When a surface Ti atom (bonded to 5 O, and to S of the adsorbate; 1.0 Å below the adsorbate-free surface's top heavy atom) beside the adsorbed product of the step H2S → SH* + H* (H2S dissociates at a bond to H) on clean rutile TiO₂(110) surface (surface concentration Γ = 0.87 nm⁻²) is calculated with HSE06 ΔSCF on r²SCAN+rVV10 geometries (remark: its lab check passed, but had no case like this; its calibration, in a metal, may not carry over; the product may have lower forms; less sure for a transition metal in a compound), the core-level Ti 2p3/2 binding energy (from the vacuum level of the adsorbate-free surface, calibrated to one measured line) is 463.85 eV. When a Ti atom (in Cl2Ti; bonded to 2 Cl, and to N of the surface) of the adsorbed product of the step TiCl3* → TiCl2* + Cl* (earlier: TiCl4 dissociates at its bond to Cl) on bare TiN(100) (coverage 0.86 per nm²) is calculated with PBEsol ΔSCF on r²SCAN+rVV10 geometries (remark: its lab check passed, but had no case like this; its calibration, in a metal, may not carry over; the product may have lower forms; less sure for a transition metal in a compound), the core-level Ti 2p3/2 binding energy (from the Fermi level, calibrated to one measured line) is 454.22 eV. We ran r²SCAN ΔSCF on r²SCAN+rVV10 geometries on a surface Ti atom (bonded to 8 Si, and to F of the adsorbate; 0.1 Å above the adsorbate-free surface's top heavy atom) beside reacted CF2 (split into CF (on Si and Ti) and F (on Ti)) on bare C54-TiSi2(001) (coverage 0.64 per nm²) (remark: its lab check passed, but had no case like this; the thin slab distorts; the surface is metastable, as it has a lower form; its calibration, in a metal, may not carry over; other products may be lower) and found that its core-level Ti 2p3/2 binding energy (from the Fermi level, calibrated to one measured line) is 454.57 eV. When a Ti atom (bonded to 6 N at 1.84 to 2.40 Å; bonded to the added N; 0.3 Å outside the electrode's outer plane) at N on O's site (2.1 Å into the monoclinic HfO2(010) from the electrode's outer plane) in a stack of stack of HfO₂ (monoclinic, (010) orientation) between TiN(001) electrodes with its oxygen content raised by 3.7 atoms/nm² is calculated with LAK ΔSCF on r²SCAN geometries (remark: atoms' shifts narrowly missed their lab check; one small model of the interface), the core-level Ti 2p3/2 binding energy (from the Fermi level, calibrated to one measured line) is 455.73 eV and the core-level Ti 2p binding-energy shift (relative to the mean line inside the electrode without the defect) is 0.89 eV.